Calculated properties

Within r2SCAN, Fe3Ga2Y [P6/mmm] is found to have an intraband plasma frequency of 3.94 eV, a root mean square (RMS) electron velocity on the Fermi surface of 4.14 ×10⁵ m/s, an interconnect figure of merit ρλ of 16.8 ×10⁻¹⁶ Ω m², a smallest principal plasma frequency of 2.81 eV, a highest plasma frequency ω_p in any direction of 5.55 eV and a resistivity–mean free path product along the best axis of 10.6 ×10⁻¹⁶ Ω m². Within r2SCAN, HfMoGa [Imma] is found to have an intraband plasma frequency of 4.29 eV, a root mean square (RMS) electron velocity on the Fermi surface of 4.48 ×10⁵ m/s, an interconnect figure of merit ρλ of 12.7 ×10⁻¹⁶ Ω m², a smallest principal plasma frequency of 4.20 eV, a highest plasma frequency ω_p in any direction of 4.42 eV and a resistivity–mean free path product along the best axis of 12.1 ×10⁻¹⁶ Ω m². Within r²SCAN+rVV10, BiGa2Sn2 [P4/mbm] is found to have an intraband plasma frequency of 7.06 eV, a root mean square (RMS) electron velocity on the Fermi surface of 10.5 ×10⁵ m/s, an interconnect figure of merit ρλ of 11.0 ×10⁻¹⁶ Ω m², a smallest principal plasma frequency of 6.30 eV, a highest plasma frequency ω_p in any direction of 8.38 eV and a resistivity–mean free path product along the best axis of 8.54 ×10⁻¹⁶ Ω m². Within r2SCAN, MoSn2 [P6222] is found to have an intraband plasma frequency of 2.43 eV, a root mean square (RMS) electron velocity on the Fermi surface of 3.35 ×10⁵ m/s, an interconnect figure of merit ρλ of 29.8 ×10⁻¹⁶ Ω m², a smallest principal plasma frequency of 1.58 eV, a highest plasma frequency ω_p in any direction of 2.75 eV and a resistivity–mean free path product along the best axis of 23.7 ×10⁻¹⁶ Ω m².